Computed values

orthorhombic ThYLa$_{2}$N$_{4}$ (Imma) / r²SCAN / ρ: 7.88 g/cm³ / decomposition energy (negative if stable): 25 meV per atom / atomization energy per atom: 6.35 eV atom⁻¹ / DOS at the Fermi level: 0.19 per eV per atom
tetragonal Ti$_{4}$Sb$_{2}$O (I4/mmm) / r²SCAN / E$_{f}$: -1.12 eV atom⁻¹